Calculated properties

[PET-OMAD-S (machine-learned potential)] RhAg8 (space group I4/mmm): lowest q = 0 optical phonon frequency ν_opt (minus sign if imaginary) = 101.1 cm-1
[DFT (PBEsol)] Sc4IrCu2Zn (space group R-3m): lowest q = 0 optical phonon frequency ν_opt (minus sign if imaginary) = 81.48 cm-1
[DFT (PBEsol)] MgLaNi2As2 (space group P-3m1): lowest q = 0 optical phonon frequency ν_opt (minus sign if imaginary) = 102.0 cm-1
[DFT (PBEsol)] Ti2Nb3N5 (space group C2/m): lowest q = 0 optical phonon frequency ν_opt (minus sign if imaginary) = -59.75 cm-1